crystal  space group  functional  result
RbMgFeF6  #74  PBE+U  volume per atom 15.8 Å3/atom
SnZn2O3  P3m1  GGA-PBE  E_form -1.22 eV atom⁻¹